First-principles data

crystal; symmetry; case; functional; remark; result; experiment
α-ZrSi; Pnma; (010) surface, 9.5 Å film; DFT-PBE; doubtful; near-Fermi-level density of states (DOS, window half-width ≈ 0.2 eV) 0.379 states/eV per atom; -
MoSi3C4; P3m1; (11-20) facet, 7.8 Å film; vdW-DF-C09; -; near-Fermi-level density of states (DOS, window half-width ≈ 0.2 eV) 0.273 states/eV per atom; -
AuAg; Pmmn; -; rSCAN; -; near-Fermi-level density of states (DOS, window half-width ≈ 0.2 eV) 0.275 states/eV per atom; -
α-lanthanum carbide; -; (110) facet, 8.4 Å film; DFT-PBE; -; near-Fermi-level density of states (DOS, window half-width ≈ 0.2 eV) 0.343 states/eV per atom; -
intermetallic LiCu2Sn; P6_3/mmc; (10-10) facet, 7.3 Å film; DFT-PBE; -; near-Fermi-level density of states (DOS, window half-width ≈ 0.2 eV) 0.461 states/eV per atom; -
W; Im-3m; (111) surface, 7.3 Å film; LDA (VWN); -; near-Fermi-level density of states (DOS, window half-width ≈ 0.2 eV) 0.869 states/eV per atom; -
iron palladium; P6_3/mmc; -; DFT-PBE; -; "near-Fermi-level density of states (DOS, window half-width ≈ 0.2 eV) 0.773 states/eV per atom; mean Fermi speed 3.761 10⁵ m/s; spin polarization near the Fermi level -64.09 %; largest single-site spin moment (m_max) 2.976 μ_B"; FePd (P4/mmm): ordered moment = 2.9 μB (for Fe, neutron diffraction)
Li2PtSb; F-43m; (110) surface, 6.7 Å film; DFT-PBE; -; near-Fermi-level density of states (DOS, window half-width ≈ 0.2 eV) 0.561 states/eV per atom; -
platinum palladium silicide PtPdSi2; Pmn2_1; (100) facet, 10.6 Å film; DFT-PBEsol; -; near-Fermi-level density of states (DOS, window half-width ≈ 0.2 eV) 0.330 states/eV per atom; -
ordered Ta0.25Nb0.75N; Imm2; -; DFT (LDA); -; near-Fermi-level density of states (DOS, window half-width ≈ 0.2 eV) 0.105 states/eV per atom; -
Ti2HgSn; -; (110) film, about 7 Å thick ({101} on the underlying tetragonal axes); revPBE; -; near-Fermi-level density of states (DOS, window half-width ≈ 0.2 eV) 1.306 states/eV per atom; -
ordered Hf0.5Zr0.5N; C2/m; (010) facet, 6.5 Å film; DFT-PBE; -; near-Fermi-level density of states (DOS, window half-width ≈ 0.2 eV) 0.457 states/eV per atom; -
CuO; P42/mmc; (101) surface, 12.6 Å film; DFT (r2SCAN); -; near-Fermi-level density of states (DOS, window half-width ≈ 0.2 eV) 0.569 states/eV per atom; -
intermetallic CoNiAl; P3m1; (11-20) facet, 6.5 Å film; DFT-PBE; -; "near-Fermi-level density of states (DOS, window half-width ≈ 0.2 eV) 1.067 states/eV per atom; spin polarization near the Fermi level -39.26 %; largest single-site spin moment (m_max) 1.492 μ_B"; -
intermetallic AgCuAl2; P-6m2; (11-20) facet, 4.3 Å film; DFT-PBE; doubtful; near-Fermi-level density of states (DOS, window half-width ≈ 0.2 eV) 0.490 states/eV per atom; -
HfSeTe; P3m1; sheet, 1 layer; LDA+SOC; -; near-Fermi-level density of states (DOS, window half-width ≈ 0.2 eV) 0.246 states/eV per atom; -
W5Mo2; C2/m; (110) surface, 12.9 Å film; DFT-PBEsol; -; near-Fermi-level density of states (DOS, window half-width ≈ 0.2 eV) 0.685 states/eV per atom; -
niobium tungsten oxide NbWO4; Cmmm; (100) facet, 3.5 Å film; DFT (LDA); -; near-Fermi-level density of states (DOS, window half-width ≈ 0.2 eV) 0.567 states/eV per atom; -
NbSe2; P63/mmc; sheet, 4 layers; DFT (LDA); -; near-Fermi-level density of states (DOS, window half-width ≈ 0.2 eV) 0.873 states/eV per atom; -
intermetallic HfRu; -; (110) film, about 9 Å thick, with Al for the outermost Hf; DFT-PBE; -; near-Fermi-level density of states (DOS, window half-width ≈ 0.2 eV) 0.566 states/eV per atom; -
ordered Hf0.5Zr0.5C; P4/mmm; (110) facet, 7.0 Å film; DFT-PBE; -; near-Fermi-level density of states (DOS, window half-width ≈ 0.2 eV) 0.164 states/eV per atom; -
intermetallic HfTiAg; I4mm; (100) facet, 7.7 Å film; DFT-PBEsol; -; near-Fermi-level density of states (DOS, window half-width ≈ 0.2 eV) 1.119 states/eV per atom; -
rock-salt TiN; Fm-3m; (001) surface, 10.6 Å film; LDA (VWN); -; near-Fermi-level density of states (DOS, window half-width ≈ 0.2 eV) 0.434 states/eV per atom; -
tantalum(IV) carbide; F-43m; (110) facet, 11.9 Å film; DFT-PBE; -; near-Fermi-level density of states (DOS, window half-width ≈ 0.2 eV) 0.382 states/eV per atom; -
Ge2P2Te; P-3m1; sheet, 1 layer; DFT (LDA); -; near-Fermi-level density of states (DOS, window half-width ≈ 0.2 eV) 0.386 states/eV per atom; -
gamma-titanium monoaluminide; P4/mmm; (110) facet, 6.0 Å film; DFT-PBE; -; near-Fermi-level density of states (DOS, window half-width ≈ 0.2 eV) 1.259 states/eV per atom; -
β-molybdenum(IV) telluride; -; sheet, 2 layers; DFT-PBE; -; near-Fermi-level density of states (DOS, window half-width ≈ 0.2 eV) 0.306 states/eV per atom; -
TaW3; Cmmm; (010) surface, 9.0 Å film; rev-vdW-DF2; -; near-Fermi-level density of states (DOS, window half-width ≈ 0.2 eV) 0.688 states/eV per atom; -
ordered MoAs0.5P0.5; Pmn2_1; (100) facet, 6.5 Å film; DFT-PBEsol; -; near-Fermi-level density of states (DOS, window half-width ≈ 0.2 eV) 0.785 states/eV per atom; -
vanadium tantalum telluride VTaTe4; P2/m; sheet, 2 layers; DFT-PBE; -; "near-Fermi-level density of states (DOS, window half-width ≈ 0.2 eV) 0.496 states/eV per atom; spin polarization near the Fermi level 17.33 %; largest single-site spin moment (m_max) 1.885 μ_B"; -
fcc copper; -; (111) facet, 22.7 Å film; PBE+D3; -; near-Fermi-level density of states (DOS, window half-width ≈ 0.2 eV) 0.304 states/eV per atom; -
α-moly disilicide; I4/mmm; (001) facet, 11.7 Å film; DFT-PBE; -; near-Fermi-level density of states (DOS, window half-width ≈ 0.2 eV) 0.339 states/eV per atom; -